DFT results

Formula; Symmetry; Case; Functional; Result
ReSeTe; P3m1; fixed CrSeTe cell; HSE06; "density of states within about 0.2 eV of the Fermi energy 0.549 states/eV per atom; spin polarization near E_F -0.27 %; maximum site-projected spin moment 1.921 Bohr magnetons"
PdAlSn; F-43m; -; PBEsol; "density of states within about 0.2 eV of the Fermi energy 0.327 states/eV per atom; Fermi velocity averaged over the Fermi surface 10.24 10⁵ m/s; G_Hill 32.39 GPa; VRH-averaged elastic modulus E 88.20 GPa; elastic modulus C11 142.8 GPa; elastic modulus C12 88.13 GPa"